First-principles data

DFT (r2SCAN) run on wurtzite ZnO [P63mc], Ag on Zn's site next to N on O's site, charge +2, C1 but nearly Cs symmetry, atom: the defect's N, with 1 O, 1 Zn and 1 Ag as neighbours finished: Einstein frequency along the stiffest axis (all other atoms fixed) = 993 1/cm, Einstein wavenumber along the intermediate principal axis (all other atoms fixed) = 482 1/cm, single-atom vibrational frequency in the softest direction with all other atoms frozen = 186 1/cm
RPBE at r²SCAN's lattice run on alpha-aluminum(III) oxide [R-3c], substitutional Ga impurity at the Al site paired with a substitutional N impurity at the O site, charge +2, C1 symmetry, atom: the defect's N, with 1 O and 3 Al as neighbours finished: Einstein frequency along the stiffest axis (all other atoms fixed) = 689 1/cm
DFT (r2SCAN) run on 2H-WSe2 [P63/mmc], Cl on Se's site next to P on Se's site, 2H polytype, at the measured lattice, charge 0, C3v symmetry, atom: the defect's Cl, with 3 W as neighbours finished: Einstein frequency along the stiffest axis (all other atoms fixed) = 282 1/cm, Einstein wavenumber along the intermediate principal axis (all other atoms fixed) = 267 1/cm, single-atom vibrational frequency in the softest direction with all other atoms frozen = 264 1/cm
DFT (r2SCAN) run on tetragonal SrTiO3 [I4/mcm], interstitial H, charge +1, C1 but nearly C2v symmetry, atom: the defect's H, with 1 O, 2 Ti and 2 Sr as neighbours (remark: the perfect host has unstable modes in r2SCAN) finished: Einstein frequency along the stiffest axis (all other atoms fixed) = 3508 1/cm, Einstein wavenumber along the intermediate principal axis (all other atoms fixed) = 946 1/cm, single-atom vibrational frequency in the softest direction with all other atoms frozen = 690 1/cm